PET-OMat-S (machine-learned potential) predicts that KAlMo2O8 in P-3m1 (+2.4% biaxial strain in the (0001) plane, other dimensions held) has an E_strained − E_unstrained of 9.616 meV per atom and a mean biaxial stress (tension positive) of 3.694 GPa.

PBE gives TaNbC2 in P-6m2 (cell parameters taken from TaNbN2) a near-Fermi-level density of states (DOS, window half-width ≈ 0.2 eV) of 0.718 states/eV per atom and a mean Fermi speed of 3.967 10⁵ m/s.

rev-vdW-DF2 predicts that FeZnPBr in R3m (remark: not the ground state) has a net magnetic moment μ of 0.68 Bohr magnetons per atom.

mBJ gives PbTi2SnO6 in P4/mmm a theoretical smallest direct gap of 1.597 eV.

WC gives RbLaMn4As4 in C2/m (+6.75% shear, axes [010] and [001]) a maximum atom-resolved spin moment of 3.399 μ_B.

r²SCAN predicts that Zr3As in P63/mmc has a formation enthalpy of -0.44 eV atom⁻¹.

GFN1-xTB (tight binding) gives HfTi7N4 in Imm2 (+2.25% shear, axes [010] and [001]) an E_strained − E_unstrained of -58.61 meV per atom and a shear stress τ of -5.809 GPa.

LDA predicts that RhCo in P-6m2 ((0001) biaxial strain, ε = +3%) has a net magnetic moment μ of 1.26 Bohr magnetons per atom.

PBE gives Ga3PAs2 in P3m1 (P3m1 ordered phase, 33% dissimilar pairs) a formation enthalpy of -0.35 eV atom⁻¹.

GFN1-xTB (tight binding) predicts that WMo3S6Se2 in P3m1 (remark: doubtful: it relaxed to a cell whose proportions differ from the given one's by over 8%) has a theoretical smallest direct gap of 0.559 eV.

PET-OMat-S+D3(BJ) (machine-learned potential) gives zinc pyroarsenate in C2/m ((100) biaxial strain, ε = +1%) an E_strained − E_unstrained of 1.419 meV per atom and a mean biaxial stress (tension positive) of 1.815 GPa.

PBE predicts that CoCu3 in Pmmm has a volume per atom of 11.7 Å³ per atom.

PET-MAD-S 1.6 (machine-learned potential) gives GaBi in P4/mmm a C11 of 84.38 GPa, a C12 of 45.39 GPa, a C13 of 39.99 GPa, a C33 of 48.77 GPa and a C44 of 11.69 GPa.

PBEsol gives Te3SeO12 in P4/m an a of 5.151 Å, a cell length c of 7.496 Å, a ρ of 5.458 g/cc, an average distance from each atom to its closest neighbor of 1.860 Å, a shortest Te–X distance (X in the first shell) of 1.874 Å and a longest Te bond length in the first coordination shell of 1.960 Å.

PBE gives calcite-type gallium borate in R-3c a G_Hill of 98.52 GPa, a polycrystalline Young's modulus (Hill) of 250.8 GPa, a C11 of 390.6 GPa, a C12 of 148.4 GPa and a C13 of 93.57 GPa.

PBEsol predicts that Ti4GeCSn2 in Pm (remark: without LO-TO splitting) has a highest-frequency Γ mode without LO–TO splitting of 606 1/cm.

PBEsol gives Ti3C2Ge in P63/mmc (uniaxial [1-100] strain of -3%, laterally clamped) a near-Fermi-level density of states (DOS, window half-width ≈ 0.4 eV) of 0.304 states/eV per atom, an E_strained − E_unstrained of 14.96 meV per atom and a uniaxial normal stress (compression negative) of -12.40 GPa.

MACE-MPA-0+D3(BJ) (machine-learned potential) predicts that MoTe4Br in P-1 (remark: doubtful: it relaxed to a cell whose proportions differ from the given one's by over 8%) has a volume per atom of 28.7 Å³ per atom.

LDA predicts that NdRh3C in Pm-3m has a theoretical electronic band gap of 0.00 eV.

SevenNet-l3i5 (machine-learned potential) gives MgCaF4 in Cmmm a volume per atom of 13.8 Å³ per atom.

PBEsol predicts that RuNiSi4 in R-3m (pressurized to 1.5 GPa) has a volume per atom of 13.8 Å³ per atom.

PET-OMat-S (machine-learned potential) predicts that ZnGeSi2P4 in I-4 has a lowest ω_opt(Γ) (< 0 if imaginary) of 80.63 1/cm.

PBE+D3(BJ) predicts that TiSeS in P-3m1 (under uniaxial strain of +1.6% in the [11-20] direction) has a volume per atom of 19.3 Å³ per atom.

PBE predicts that Al5P4As in I-4 ((001) biaxial strain, ε = -3%) has a direction-averaged optical dielectric constant of 8.398 and a mean long-wavelength refractive index of 2.898.

PET-OMat-S (machine-learned potential) gives B7N2P3As2 in Imm2 a Debye temperature ΘD from the average sound velocity of 835.3 K.

PW91 predicts that InGa2N3 in Cm has a volume per atom of 13.3 Å³ per atom.

PET-OMat-S (machine-learned potential) gives Hf2Ti2CrC5 in R-3m a bulk modulus B0 of 231 GPa.

PBE gives SrAl2HfO6 in P4/mmm (pressurized to 6 GPa) an a of 3.674 Å, a cell length c of 7.357 Å, a ρ of 6.957 g/cc and an average distance from each atom to its closest neighbor of 1.974 Å.

PBE+D3(BJ) gives tetradymite-type Bi2SeTe2 in R-3m a volume per atom of 31.7 Å³ per atom.

PBEsol gives RuNiAl2 in P4/mmm an a of 2.971 Å, a cell length c of 5.676 Å, a ρ of 7.082 g/cc, an average distance from each atom to its closest neighbor of 2.534 Å, a shortest Ru–X distance (X in the first shell) of 2.538 Å and a longest Ru bond length in the first coordination shell of 2.971 Å.

PBEsol gives Zn6SeS2Te3 in P31m ((0001) biaxial strain, ε = -0.8%) (remark: without LO-TO splitting) a highest-frequency Γ mode without LO–TO splitting of 304 1/cm.

SevenNet-l3i5 (machine-learned potential) gives Co2Al in P-3m1 a volume per atom of 11.5 Å³ per atom.